Simulation summary

We ran hybrid DFT (HSE06) on Be₂STe [I4̄2d] and found that its computed energy band gap is 2.99 eV.
When Nb4Pt [Fmmm] is calculated with DFT (r2SCAN), the wavenumber of the lowest-lying optical phonon at the Brillouin zone centre (negative if imaginary) is 52.77 1/cm.
We ran BEEF-vdW on Ta2TiC3 [P4/nmm] and found that its mean atomic volume is 10.9 Å3/atom.
We ran PET-OMat-S (machine-learned potential) on the indium cobalt bismuth antimonide In₄Co₄BiSb₃ [P4̄3m] (uniaxial [110] strain of +2%, laterally clamped) (remark: without LO-TO splitting) and found that its highest phonon wavenumber at q = 0 (without LO–TO splitting) is 179 1/cm.